{"formula": "ThSi2-type yttrium disilicide", "case": "magnesium replacing silicon (Mg_Si), 1 in 20", "xc": "r2SCAN", "a [Å]": 4.007, "c-axis length [Å]": 14.53, "mean distance between the dopant and its 3 nearest neighbours [Å]": 2.464, "per-atom volume change ΔV/V_0 [%]": 1.450}
{"formula": "monoclinic Sn₂Ge₅", "sg": "Cm, #8", "case": "phosphorus replacing germanium (P_Ge) (site 3 of 10), 1 in 30", "xc": "r2SCAN", "a [Å]": 7.289, "b [Å]": 4.200, "c-axis length [Å]": 24.20, "mean distance between the dopant and its 4 nearest neighbours [Å]": 2.546, "per-atom volume change ΔV/V_0 [%]": 0.052}
{"formula": "monoclinic HfZr₂PtSe₈", "sg": "P2/m, #10", "xc": "r²SCAN+D3(BJ)", "a [Å]": 6.135, "b [Å]": 3.767, "c-axis length [Å]": 12.54}
{"formula": "monoclinic HfRuCo₂B", "sg": "P2/m, #10", "xc": "r2SCAN", "a [Å]": 3.870, "b [Å]": 3.870, "c-axis length [Å]": 4.055}
{"formula": "tetragonal Sr₂PtZn₇", "sg": "P-4m2, #115", "xc": "r2SCAN", "a [Å]": 4.291, "c-axis length [Å]": 10.76}
{"formula": "cubic VCrMnSi", "sg": "F-43m, #216", "xc": "r2SCAN", "remark": "doubtful", "a [Å]": 5.730, "density [g/cm³]": 6.566, "mean distance to the closest neighbouring atom [Å]": 2.481, "shortest interatomic distance [Å]": 2.481}
{"formula": "aluminium", "sg": "No. 139", "case": "Bi on a lattice site, 1 in 36", "xc": "r2SCAN", "a [Å]": 2.858, "c-axis length [Å]": 4.026, "mean distance between the dopant and its 12 nearest neighbours [Å]": 2.983, "per-atom volume change ΔV/V_0 [%]": 3.323}
{"formula": "BaNi3Zn2", "sg": "P6/mmm", "case": "Ga substituting for Zn, 8.33% Ga", "xc": "r2SCAN", "a [Å]": 5.432, "c-axis length [Å]": 3.805, "mean distance between the dopant and its 6 nearest neighbours [Å]": 2.449, "per-atom volume change ΔV/V_0 [%]": 0.153}
{"formula": "Sc3Se2S2", "sg": "C2/m", "xc": "r2SCAN", "a [Å]": 12.36, "b [Å]": 3.729, "c-axis length [Å]": 6.581, "density [g/cm³]": 3.963, "mean distance to the closest neighbouring atom [Å]": 2.635, "angle β between the conventional lattice vectors a and c [deg]": 99.47}
{"formula": "GaSn2Bi", "sg": "I-42d", "xc": "r2SCAN", "a [Å]": 6.454, "c-axis length [Å]": 12.99, "density [g/cm³]": 6.335, "mean distance to the closest neighbouring atom [Å]": 2.734, "mean nearest-neighbour (NN) distance of bismuth for a coordination number of 4 [Å]": 2.958}
{"formula": "orthorhombic La₂SnO₅", "sg": "Pbam, #55", "xc": "HSE06", "a [Å]": 6.599, "b [Å]": 9.691, "c-axis length [Å]": 3.379, "density [g/cm³]": 7.324, "mean distance to the closest neighbouring atom [Å]": 2.202, "mean nearest-neighbour (NN) distance of tin for a coordination number of 6 [Å]": 2.117}
{"formula": "orthorhombic In₃AlP₂As₂", "sg": "Cmm2, #35", "case": "sulfur replacing arsenic (S_As), 1 in 8", "xc": "r2SCAN", "a [Å]": 8.307, "b [Å]": 8.341, "c-axis length [Å]": 5.917, "mean distance between the dopant and its 4 nearest neighbours [Å]": 2.600, "per-atom volume change ΔV/V_0 [%]": 0.253}
{"formula": "monoclinic V₅Ni", "sg": "C2/m, #12", "case": "chromium replacing vanadium (Cr_V) (site 1 of 3), 1 in 20", "xc": "r2SCAN", "a [Å]": 4.197, "b [Å]": 12.03, "c-axis length [Å]": 2.996, "mean distance between the dopant and its 8 nearest neighbours [Å]": 2.472, "per-atom volume change ΔV/V_0 [%]": -0.625}
{"formula": "sphalerite-type cadmium selenide", "xc": "r2SCAN", "a [Å]": 6.138, "density [g/cm³]": 5.498, "mean distance to the closest neighbouring atom [Å]": 2.658, "mean nearest-neighbour (NN) distance of selenium for a coordination number of 4 [Å]": 2.658, "measured": "a = 6.05 Å (cubic, 300 K), density = 5.674 g/cm³ (sphalerite)"}
{"formula": "MnFe7", "sg": "P4/mmm", "case": "Cu substituting for Mn, 1 in 4", "xc": "PBEsol", "a [Å]": 3.942, "c-axis length [Å]": 5.569, "mean distance between the dopant and its 8 nearest neighbours [Å]": 2.437, "per-atom volume change ΔV/V_0 [%]": 0.227}
{"formula": "TaVPt6", "sg": "P4/mmm", "xc": "r2SCAN", "a [Å]": 3.949, "c-axis length [Å]": 7.865}
{"formula": "cubic BaMoO₃", "case": "potassium replacing barium (K_Ba), 12.5% K", "xc": "r2SCAN", "a [Å]": 4.024, "mean distance between the dopant and its 12 nearest neighbours [Å]": 2.849, "per-atom volume change ΔV/V_0 [%]": -1.069}
{"formula": "Ta2CN", "sg": "Cmc21", "case": "S substituting for N, 1 in 8", "xc": "r2SCAN", "a [Å]": 5.795, "b [Å]": 6.023, "c-axis length [Å]": 5.221, "mean distance between the dopant and its 6 nearest neighbours [Å]": 2.381, "per-atom volume change ΔV/V_0 [%]": 2.644}
{"formula": "monoclinic La₂CuCoGe₄", "sg": "Pm, #6", "xc": "PBEsol", "a [Å]": 4.286, "b [Å]": 4.230, "c-axis length [Å]": 8.676, "density [g/cm³]": 7.526, "mean distance to the closest neighbouring atom [Å]": 2.551, "mean nearest-neighbour (NN) distance of copper for a coordination number of 5 [Å]": 2.457}
{"formula": "orthorhombic K₂TiAs₂", "sg": "Ibam, #72", "case": "scandium replacing titanium (Sc_Ti), 1 in 6", "xc": "r2SCAN", "a [Å]": 7.257, "b [Å]": 13.40, "c-axis length [Å]": 6.550, "mean distance between the dopant and its 4 nearest neighbours [Å]": 2.631, "per-atom volume change ΔV/V_0 [%]": 1.374}
{"formula": "trigonal lithium iodate", "sg": "P3, #143", "case": "cobalt replacing lithium (Co_Li), 1 in 6", "xc": "r2SCAN", "a [Å]": 5.455, "c-axis length [Å]": 5.155, "mean distance between the dopant and its 6 nearest neighbours [Å]": 2.128, "per-atom volume change ΔV/V_0 [%]": 0.959}
{"formula": "stannite Cu2CdGeSe4", "sg": "I-42m", "case": "Al substituting for Ge, 1 in 4", "xc": "r2SCAN", "a [Å]": 5.750, "c-axis length [Å]": 11.15, "mean distance between the dopant and its 4 nearest neighbours [Å]": 2.396, "per-atom volume change ΔV/V_0 [%]": -0.183}
{"formula": "calcium acetylide-III", "sg": "C2/m, #12", "case": "silicon replacing carbon (Si_C) (4-fold site), 1 in 48", "xc": "HSE06", "a [Å]": 7.257, "b [Å]": 3.842, "c-axis length [Å]": 7.409, "mean dopant–nearest-neighbour distance [Å]": 1.666, "per-atom volume change ΔV/V_0 [%]": 1.143}
{"formula": "tetragonal CoNiCu", "sg": "P4mm, #99", "xc": "PBEsol", "a [Å]": 2.448, "c-axis length [Å]": 10.72, "density [g/cm³]": 9.362, "mean distance to the closest neighbouring atom [Å]": 2.441, "shortest interatomic distance [Å]": 2.428}